Co6 Fe4 Mn1 Si1 [No. 12] was studied in r²SCAN, where its shear elastic modulus equals 122 GPa and its elastic modulus equals 307 GPa.

As31 Cd8 Mg8 Mo1 Se1 Sn15 [No. 1] was studied in r2SCAN+rVV10, where its shear elastic modulus equals 24 GPa and its elastic modulus equals 63 GPa.

Ag4 Ni1 Sn4 [No. 187] was studied in r²SCAN, where its shear elastic modulus equals 29 GPa and its elastic modulus equals 77 GPa.

NpZr2C2N [P4/nmm] was studied in PBEsol, where its shear elastic modulus equals 130 GPa and its elastic modulus equals 324 GPa.